Calculated properties

According to rev-vdW-DF2, BH2(ads) on Ru(10-11) has a shortest adsorbate-to-substrate B–Ru bond distance of 2.12 angstrom, a shortest adsorbate-to-substrate H–Ru bond distance of 1.82 angstrom and a longest B–H bond in the adsorbed species of 1.35 angstrom.